Within r2SCAN with HSE06 band edges, Al on Be's site in Ag2BeGeS4 (I-4) is found to have a N_unpaired (q = +1) of 0.00, a N_unpaired (q = 0) of 1 and a N_unpaired (q = -1) of 0.00.
Within HSE06 hybrid DFT, the (100) surface of Mg4Te3Se (P-4m2) (ending in Mg2TeSe over Mg2Te2, from the bulk band edges) is found to have an electron affinity of 3.2 eV.
A magnesium interstitial in MgTi2O2(PO4)2 (P2_1/c) was studied in r2SCAN with HSE06 band edges (remark: further charges may be stable), where its (2+/+) thermodynamic transition level above the valence band edge equals 3.41 eV and its (2+/+) thermodynamic transition level below the conduction band edge equals 1.66 eV.
Within r2SCAN+rVV10, a neutral nickel vacancy in La2NiBi (Pnma) (μ_Ni at the Ni-rich limit) is found to have an E_f (unrelaxed) of 1.06 eV and a total moment difference (final − initial) of 0.1 μB.
Within r2SCAN+rVV10, a randomly mixed alloy of Sb1.75Rh0.25Te3 (R-3m) is found to have a formation energy per atom of -0.2 eV atom⁻¹.
Hydrogen in an interstitial position in monazite-type SrSeO4 (Δμ from equilibrium with the host's decomposition products) was studied in r2SCAN with HSE06 band edges, where its defect formation energy at the valence band maximum (q = +1) equals -1.84 eV, its defect formation energy at the valence band maximum (q = 0) equals 1.55 eV and its defect formation energy at the valence band maximum (q = -1) equals 5.01 eV.
Within r2SCAN+U, the (100) surface of Ba2CoSi2O7 (P-421m) (ending in O over Ba) is found to have a m_loc of the uppermost Co sites of 2.42 μB.
Within HSE06 hybrid DFT, a complex of an indium vacancy and a substitutional oxygen impurity at the phosphorus site in zinc-blende InP (F-43m) (remark: O_P–v_In can rearrange into a lower defect) is found to have a net spin magnetic moment ms at defect charge 0 of 2 μB, a net spin magnetic moment ms at defect charge -1 of 1 μB and a net spin magnetic moment ms at defect charge -2 of 0 μB.
A substitutional thulium impurity at the barium site in Ruddlesden-Popper Ba2ZrO4 was studied in r2SCAN with HSE06 band edges (remark: further charges may be stable; 4f levels left out), where its (+/0) thermodynamic transition level above the valence band edge equals 4.60 eV and its (+/0) thermodynamic transition level below the conduction band edge equals 0.01 eV.
C on O's site in PbAs2O6 (P-31m) (in the growth that favours it most) was studied in r2SCAN with HSE06 band edges (remark: further charges may be stable), where its defect formation energy at the valence band maximum (q = +2) equals 2.11 eV, its defect formation energy at the valence band maximum (q = +1) equals 3.84 eV, its defect formation energy at the valence band maximum (q = 0) equals 5.41 eV and its defect formation energy at the valence band maximum (q = -2) equals 10.91 eV.
Within r2SCAN with HSE06 band edges, Sr vacancy in Sr3P14 (P21/c) (site 4e at 0.2 0.16 0.39) (remark: further charges may be stable) is found to have a (2+/0) thermodynamic transition level above the valence band edge of 0.51 eV, a (2+/0) thermodynamic transition level below the conduction band edge of 2.04 eV, a (0/2-) thermodynamic transition level above the valence band edge of 1.04 eV and a (0/2-) thermodynamic transition level below the conduction band edge of 1.50 eV.
A random alloy of Ni0.476Co0.524Si2 (Fm-3m) was studied in r2SCAN meta-GGA, where its mean Ni–Si NN distance equals 2.32 Å and its mean Co–Si NN distance equals 2.30 Å.
A small hole polaron in xenotime-type ScAsO4 was studied in r2SCAN meta-GGA, where its polaron stabilization energy equals 0.54 eV, its trap level above the valence band edge equals 2.06 eV, its structural distortion energy ΔE_dist equals 1.52 eV and its hopping energy barrier E_hop equals 0.03 eV.
Within r2SCAN+rVV10 with HSE06 band edges, Si on Al's site in InAl3Sb4 (P-43m) (remark: further charges may be stable) is found to have a (+/-) thermodynamic transition level above the valence band edge of 1.42 eV and a (+/-) thermodynamic transition level below the conduction band edge of 0.09 eV.
Within r2SCAN+rVV10, a random alloy of GeS0.896Se0.104 (Pnma) is found to have a mean Ge–S NN distance of 2.43 Å and a mean Ge–Se NN distance of 2.54 Å.
Zn at infinite dilution in MnP-type PtSi was studied in r2SCAN meta-GGA (remark: it replaces Si), where its solution enthalpy at the solid solubility limit equals -0.51 eV and its solute-induced volume change equals -0.8 Å³ per solute atom.
Within HSE06 hybrid DFT, the (010) surface of Ag2CdZn3Ga2S8 (P1) (ending in AgS over GaS, from the bulk band edges) is found to have an electron affinity of 4.1 eV.
Bi at infinite dilution in Y3Pd2Si3 (Cmcm) was studied in r2SCAN meta-GGA (remark: it replaces Si; with a chemical potential of -1.31 eV for the replaced atom), where its solution energy relative to the elemental solute equals -0.96 eV.
Mg on Si's site next to interstitial Li in alpha-quartz SiO2 (P3221) was studied in PBE0 (remark: the host may rearrange around Mg_Si(0)), where its pairing energy (Mg_Si⁰ + Li_i⁺ ⇌ (Mg_Si–Li_i)⁺, > 0 is attractive) equals 0.72 eV.
A substitutional carbon impurity at the arsenic site in Sr2MgAs2 (Cmc2_1) (4a site at (0, 0.17, 0.73)) was studied in HSE06 hybrid DFT, where its (0/-) thermodynamic transition level above the valence band edge equals 0.74 eV and its (0/-) thermodynamic transition level below the conduction band edge equals 1.11 eV.
Within r2SCAN with HSE06 band edges, a substitutional magnesium impurity at the sodium site in NASICON NaSn2(PO4)3 (R-3c) (at the chemical potential limit most favorable to the defect) is found to have a formation energy (EF = Eg/2) of 0.56 eV.
Within r2SCAN meta-GGA, the (100) surface of Sr2PdIrO6 (C2/m) (ending in Sr over O, from the bulk band edges) is found to have an IP of 2.8 eV.
Within r2SCAN on a learned potential's paths, Sr_i diffusion in Sr3Au2 (R-3) (path: the easiest) is found to have a migration barrier of 0.23 eV.
The (001) facet of BaMgInAl2 (Imm2) (terminated by half a plane of Ba, with In beneath and, on the other side, terminated by half a plane of Ba, with Al beneath) was studied in r2SCAN meta-GGA, where its γ_avg equals 0.93 J/m2 and its average of the principal surface stresses (mean of both faces, tension positive) equals 0.6 N/m.
Within r2SCAN with HSE06 band edges, Ge on Ti's site in Pb2ZrTiO6 (R3m) (remark: further charges may be stable) is found to have a N_unpaired (q = +1) of 1 and a N_unpaired (q = 0) of 0.00.
Within HSE06 hybrid DFT, a substitutional sulfur impurity at the oxygen site in SbPO4 (P2_1/m) (crystallographic site 2e, x/a = 0.39, y/b = 0.25, z/c = 0.55) is found to have a (+/0) thermodynamic transition level above the valence band edge of 0.80 eV and a (+/0) thermodynamic transition level below the conduction band edge of 4.67 eV.
Within r2SCAN+U, the (111) facet of Sr2CoNbO6 (Fm-3m) (terminated by half a plane of Co, with SrO3 beneath) is found to have an out-of-plane displacement of outer cobalt atoms (positive away from the slab centre) of -0.39 Å.
Within r2SCAN with HSE06 band edges, a substitutional tin impurity at the bismuth site in Bi2P4O13 (C2/c) (remark: further charges may be stable) is found to have a ZPL of the conduction-band-to-defect transition (initial charge state 0) of 3.63 eV, a lattice relaxation energy for electron capture by the 0 charge state of 1.47 eV, an avg. phonon energy (e⁻ capture at q = 0) of 72 meV, a lower bound on the Huang–Rhys factor S for electron capture in charge state 0 of 20.6, a classical activation energy for non-radiative electron capture by a centre of charge 0 of 0.79 eV and a luminescence band maximum for radiative capture of an electron by the defect with charge 0 of 2.16 eV.
Within r2SCAN with HSE06 band edges, an oxygen interstitial in Bi3ScO6 (R-3) (at the chemical potential limit most favorable to the defect) (remark: further charges may be stable) is found to have a formation energy (EF = Eg/2) of 0.49 eV.
The (001) facet of La2Au4Zn3Al (P-4m2) (terminated by half a plane of Au, with Zn beneath) was studied in r2SCAN meta-GGA, where its out-of-plane displacement of outer gold atoms (positive away from the slab centre) equals -0.38 Å.
The (001) surface of Ti2Pt2GaSb (I-42d) (ending in half a plane of Pt over Ti2GaSb) was studied in r2SCAN meta-GGA, where its out-of-plane displacement of outer platinum atoms (positive away from the slab centre) equals -0.36 Å.
Within r2SCAN+U, 2H-BaNiO3 (P63/mmc) is found to have a minimum nickel–oxygen bond distance d_min of 1.87 Å and a minimum barium–oxygen bond distance d_min of 2.83 Å.